When V substituting for Se (site 1 of 2) in epsilon-InSe [P-6m2] (1 in 16) is calculated with PET-OMat-S (machine-learned potential) (remark: doubtful: it includes the strain energy of another functional's geometry), the substitutional energy is 3.74 eV.
We ran r²SCAN+D3(BJ) on α-stannous oxide and found that its a is 3.800 Å and its cell parameter along the c axis is 4.769 Å. When SnO (P4/nmm) is measured, a = 3.802, c = 4.836 Å (tetragonal).
When a lithium dopant on a germanium site (Li_Ge) in monoclinic indium germanate (1 in 6) is calculated with GGA-PBEsol, the substitutional energy is 6.50 eV.
We ran HSE on Lu3Te2SeH3 [No. 155] and found that its E_mix (ref. LuTeH and LuSeH, both P-6m2) is 24.20 meV atom⁻¹.
When a (110) film of NiCu4 (about 8 Å thick ({210} on the underlying cubic axes)) is calculated with r²SCAN, the electronic DOS in a window of about ±0.2 eV centered on the Fermi energy is 0.469 states/eV per atom.
When a bismuth dopant on a selenium site (Bi_Se) (site 9 of 9) in Ta4MoSSe9 [No. 8] (1 in 27) is calculated with r²SCAN, the electronic DOS in a window of about ±0.4 eV centered on the Fermi energy is 0.633 states/eV per atom.
When a (010)-oriented surface of RbKAu2 [No. 38] (7.0 Å film) is calculated with r²SCAN, the mean NN distance is 3.054 Å, the extent of the slab's atomic coordinates along the surface normal is 4.682 Å and the shortest interatomic distance is 2.733 Å.
When a gold dopant on a nickel site (Au_Ni) (next to 12 Ni) in Ru2Ni3Cu2 [No. 166] (16.7% Au) is calculated with PBEsol+DMFT, the largest long-lived d-shell local moment in the paramagnetic state is 0.351 Bohr magnetons and the maximum instantaneous local moment of a d shell is 1.575 Bohr magnetons.
When a germanium dopant on an antimony site (Ge_Sb) in HgSbP [No. 156] (1 in 9) is calculated with GGA-PBEsol, the a is 3.823 Å, the cell parameter along the c axis is 5.417 Å, the average of the 3 shortest interatomic distances from the doping site is 2.484 Å and the relative variation of the volume per atom is -0.903 %.
We ran SevenNet-l3i5 (machine-learned potential) on a silver dopant on a gold site (Ag_Au) (next to 6 Au and 4 Pt) in CaPt4Au8 [No. 12] (1 in 16) and found that its substitutional energy is 0.11 eV.
We ran HSE12+SOC on a (11-20)-oriented surface of CsHgBiF6 [No. 149] (9.4 Å film) and found that its computed VBM–CBM gap is 4.83 eV.
When La2ScZrAs4 [No. 10] is calculated with HISS, the electronic DOS in a window of about ±0.4 eV centered on the Fermi energy is 0.222 states/eV per atom.
When a (0001)-oriented surface of Mg3Pd4Al2 [No. 164] (8.4 Å film) is calculated with r²SCAN, the electronic DOS in a window of about ±0.2 eV centered on the Fermi energy is 0.317 states/eV per atom.
We ran GGA-PBEsol on a neutral Ti interstitial in Ti5Mo3N4 [Pmm2] (24-atom cell) and found that its electronic DOS in a window of about ±0.4 eV centered on the Fermi energy is 0.617 states/eV per atom.
We ran r²SCAN on a nickel dopant on an iridium site (Ni_Ir) in CuAu-type NbIr (1 in 16) and found that its a is 2.853 Å, its cell parameter along the c axis is 3.870 Å, its average of the 12 shortest interatomic distances from the doping site is 2.799 Å and its relative variation of the volume per atom is -0.584 %.
We ran HISS on a (001)-oriented surface of YGaF6 [No. 225] (8.1 Å film) and found that its conduction band minimum below the vacuum level is 2.93 eV.
We ran BEEF-vdW on the (11-20) surface of SrNiH6 [R-3m] (9.3 Å film) and found that its conduction band minimum below the vacuum level is 3.81 eV.
We ran HSE on a strontium dopant on a lanthanum site (Sr_La) (site 1 of 2) in MgLa3In12 [No. 123] (1 in 6) and found that its electronic DOS in a window of about ±0.4 eV centered on the Fermi energy is 0.366 states/eV per atom.
We ran OFR2 on molybdenum mononitride [No. 194] and found that its electronic DOS in a window of about ±0.4 eV centered on the Fermi energy is 0.414 states/eV per atom.
We ran MACE-MPA-0 (machine-learned potential) on NiAg2Cu4 [R3m] and found that its C44 is 31.31 GPa, its polycrystalline Poisson's ratio ν (Hill average) is 0.349, its aggregate compressional wave velocity VP is 4.333 km/s, its S-wave velocity of the polycrystalline material is 2.084 km/s and its Debye temperature derived from elastic moduli is 291.0 K.
We ran GGA-PBEsol on rutile hafnium dioxide (remark: doubtful: two programs disagree under PBEsol) and found that its incompressibility is 222 GPa. Measurements on HfO2 (PbCl2 type, Pnma) find a bulk modulus of 340 GPa.
We ran GGA-PBEsol on a (110)-oriented surface of Zr3Fe [No. 123] (4.5 Å film) (remark: doubtful) and found that its highest spin moment of any atom is 0.217 Bohr magnetons.
When Sn substituting for Li in ferroelectric LiNbO3 [R3c] (1 in 8) is calculated with r²SCAN+rVV10, the substitutional energy is 5.04 eV.
When a silver dopant on a magnesium site (Ag_Mg) in MgLaCuGa [No. 216] (1 in 8) is calculated with PET-OMAD-S (machine-learned potential), the substitutional energy is 0.35 eV.